HSEsol run on InGa2AlAs4 [P-42m] finished: computed bandgap energy = 1.37 eV
LAK run on Sr3Al2O6 [I4/mmm], -1.2% biaxial strain in the (100) plane finished: harmonic mean of the directional hole effective masses = 1.106 m_0
r2SCAN run on Y2Ni5Si2 [P4/mmm] finished: C33 = 178.0 GPa, C44 = 68.88 GPa, Voigt-Reuss-Hill Poisson ratio ν_VRH = 0.328, longitudinal wave velocity of the polycrystalline aggregate = 5.512 km s⁻¹, polycrystalline transverse sound velocity = 2.788 km s⁻¹, Debye temperature from elastic wave velocities = 381.4 K
vdW-DF-cx run on MnCo3Te2Se2 [Cmm2] finished: DOS near E_F (about ±0.2 eV) = 0.759 states/eV per atom, spin polarization around the Fermi energy = 11.65 %, max. atomic spin moment m_s = 1.815 Bohr magnetons
r2SCAN run on ZrNiGe [P4/nmm], at 5 GPa finished: DOS near E_F (about ±0.2 eV) = 0.472 states/eV per atom
r2SCAN+D3(BJ) run on W2VS5Te [P3m1] finished: C13 = 12.62 GPa, C33 = 49.12 GPa, C44 = 14.44 GPa, max. atomic spin moment m_s = 0.938 Bohr magnetons, Voigt-Reuss-Hill Poisson ratio ν_VRH = 0.219
r2SCAN run on Sr2IrInO6 [C2/m], +1.5% biaxial strain in the (001) plane, other dimensions held finished: DOS near E_F (about ±0.2 eV) = 0.382 states/eV per atom, spin polarization around the Fermi energy = -99.97 %, max. atomic spin moment m_s = 1.170 Bohr magnetons, total energy per atom referenced to zero strain = 5.168 meV atom⁻¹, avg. in-plane stress (+ = tension) = 4.500 GPa
LDA run on MgZnSe2 [R3m] finished: m_e* = 0.12 m_0
PBEsol run on Ti5Co4Ag [P4/mmm] (remark: doubtful) finished: magnetic moment = 0.26 μ_B/atom
rev-vdW-DF2 run on In3GaTeSe3 [Pm], Pm ordering, 39% unlike pairs finished: heat of formation = -0.42 eV/atom
LDA run on CsCl-type NiHf (remark: doubtful: it includes the strain energy of another functional's geometry) finished: relative total energy (P31m phase taken as zero) = 4.440 meV atom⁻¹
rVV10 run on C3H12GaN [R3m], at 8 GPa (remark: without LO-TO splitting) finished: highest phonon wavenumber at q = 0 (without LO–TO splitting) = 3084 1/cm
r2SCAN run on La4As2SSe2 [C2/m], under uniaxial strain of +2% in the [010] direction finished: DOS near E_F (about ±0.2 eV) = 0.291 states/eV per atom, total energy per atom referenced to zero strain = 2.098 meV atom⁻¹, uniaxial normal stress (compression negative) = 1.234 GPa
PBEsol run on InAlS2 [R-3m] finished: lowest zone-center optical phonon frequency (negative if imaginary) = 32.95 1/cm
rVV10 run on SnGeSe2 [P4/mmm] finished: heat of formation = -0.35 eV/atom
HSE06 run on In2Al3BN6 [R3] finished: computed minimum direct energy gap = 2.769 eV
r2SCAN run on CuAgSbO3 [Pc] (remark: without LO-TO splitting) finished: highest phonon wavenumber at q = 0 (without LO–TO splitting) = 647 1/cm
PET-OMat-S (machine-learned potential) run on Ga6AlN3P4 [R3m] finished: heat of formation = -0.28 eV/atom
HSE12+SOC run on CaAuMg3 [I4mm] finished: computed bandgap energy = 0.00 eV
optB86b-vdW run on ScIr2Ga [Fm-3m] finished: computed bandgap energy = 0.00 eV
r2SCAN run on Sr2LiAuP2 [Pmm2] finished: computed bandgap energy = 0.00 eV
HSE06 run on Li5HF4 [C2/m] finished: computed bandgap energy = 7.92 eV
PBEsol+D3 run on In2Ga3N5 [Cm] (remark: doubtful: it includes the strain energy of another functional's geometry) finished: heat of formation = -0.55 eV/atom
PBEsol run on Sr2Ni3ZnGa4 [P-4m2] finished: bulk modulus K = 82 GPa
r2SCAN+SOC run on hexagonal lanthanum(III) oxide [P-3m1], applied [1-100]–[0001] shear of +3% (remark: doubtful) finished: m_e* = 1.33 m_0
PBEsol run on CrNbN2 [Cm] finished: crystallographic density D_x = 7.505 g/cm³, mean nearest-neighbour distance = 2.087 Å, cell length a = 5.004 Å, b-axis length = 2.953 Å, unit-cell parameter c = 5.424 Å, interaxial angle β in the conventional cell = 107.3 degrees
PBEsol run on Ba6ScPbO2 [I4/mmm] finished: atomic volume = 31.9 A^3/atom
r2SCAN run on KMgBiI6 [P312] (remark: doubtful) finished: harmonic mean of the directional hole effective masses = 2.249 m_0
r2SCAN-L run on Hf2RuPdP2 [Ama2] (remark: doubtful: it includes the strain energy of another functional's geometry) finished: configurational energy (I-42d ordering taken as zero) = 4.776 meV atom⁻¹
r2SCAN run on Zr3Pd3Al2Ga [Ama2] finished: 589 nm reflectivity = 58.06 %, refractive index at 589 nm = 3.735, Im(ñ) at 589 nm = 3.634, refractive index at 193 nm = 1.385, Im(ñ) at 193 nm = 2.008
optB88-vdW run on tin ditelluride [P-3m1] finished: atomic volume = 33.3 A^3/atom
PBEsol run on Pb5ZnSe6 [C2/m] finished: computed bandgap energy = 0.57 eV